Computed values

clean (100) surface of TiN, H2 adsorbed on a full inhibitor layer of methanethiol (bound by MeSH → CH3S* + ½ H2; 6.2 per nm²), 1.78 nm² surface unit cell, gas-phase pressure of 10 Pa by transition-state theory on r²SCAN+rVV10 (remark: this method missed its lab check on layers' densities and losses) → log₁₀ of the equilibrium fractional surface coverage of the undissociated molecule at 250 °C, reactions excluded -9.6
amorphous SiO2 surface bearing 4.1 OH groups per nm², bis(1-dimethylamino-2-propoxo)copper adsorbed on a full inhibitor layer of (dimethylamino)trimethylsilane (bound by SiMe3(NMe2) + H* → SiC3H9* + C2H7N; 2.8 per nm²), less one molecule per cell,, 1.45 nm² surface unit cell, gas-phase pressure of 10 Pa by transition-state theory on HSE06-D3(BJ)//r²SCAN+rVV10 (remark: not checked against measurements; one patch of a glass that a learned potential made; the slab has a lower form; with estimated vibrations) → log₁₀ of the equilibrium fractional surface coverage of the undissociated molecule at 250 °C, reactions excluded -5.1